DFT results

DFT-PBE run on WReO6 (No. 123), at a pressure of 12 GPa (remark: doubtful) finished: shortest distance from Re to its first shell of neighbours = 1.860 Å
PBE+D3(BJ) run on ReWS4 (No. 6) finished: shortest distance from Re to its first shell of neighbours = 2.376 Å, longest distance from Re to its first shell of neighbours = 2.408 Å